Computed values

- ordered HgI2Br0.5Cl0.5 in P1: r²SCAN+D3(BJ) volume 37.7 Å³ per atom
- FeSi-type ruthenium monosilicide in P213, +1% uniaxial strain parallel to [110]: PET-MAD-S 1.6 (machine-learned potential) lowest optical phonon at the zone centre (negative if imaginary) 136.4 cm⁻¹
- indium arsenate in I41/a: PET-OMAD-S (machine-learned potential) shear modulus (Hill average) 50.24 GPa, Young's modulus (Hill average) 135.7 GPa, elastic constant C11 284.9 GPa, elastic constant C12 138.4 GPa, elastic constant C13 106.9 GPa, elastic constant C33 161.4 GPa
- BaAg2TiF8 in P2/m, +1.5% biaxial strain parallel to (100): r²SCAN energy relative to the unstrained cell 1.756 meV/atom, mean in-plane stress, positive in tension 1.109 GPa
- GaSbAs2 in R-3m: PET-MAD-S 1.6 (machine-learned potential) volume 21.5 Å³ per atom
- Co4Al3Si in Im-3m: HSE06 density of states within about 0.4 eV of the Fermi level 0.269 states/eV per atom, spin polarisation near the Fermi level 14.78 %, largest spin moment on one atom 0.833 μB
- D022 MoNi3 in I4/mmm: OFR2 density of states within about 0.2 eV of the Fermi level 0.745 states/eV per atom, mean Fermi velocity 3.103 10⁵ m/s
- MgTiCu2Ga2 in P-3m1, constrained to the MgScCu2Ga2 lattice: BEEF-vdW density of states within about 0.2 eV of the Fermi level 0.377 states/eV per atom
- thallium(I) orthovanadate in Imm2: HISS computed band gap 3.79 eV
- InSnCrF6 in P3: rVV10 elastic constant C44 13.53 GPa, largest spin moment on one atom 2.492 μB, Poisson's ratio (Hill average) 0.275
- Ba3PCl3 in Pm-3m: HSE06 computed smallest direct gap 1.522 eV
- Sr2Mn2OSe2F2 in I4/mmm: PBEsol+DMFT largest lasting moment of a d shell in the paramagnet 4.795 μB, largest instantaneous moment of a d shell 4.816 μB